Simulation summary

## GaN, Li–S complex (LiGa–SN), charge 0, spin 1/2, about Cs symmetry, nucleus: Ga with 4 N at 1.94 to 1.95 Å, 3.52 Å from the atom with the most spin
r2SCAN on HSE06 geometries results
remark: the isotropic part lacks core polarization; in a test radical the isotropic part was over 25% off the all-electron value
isotropic hyperfine parameter a(⁶⁹Ga): -13.4 MHz
axial hyperfine coupling constant b of ⁶⁹Ga (with A∥ = a + 2b): 0.53 MHz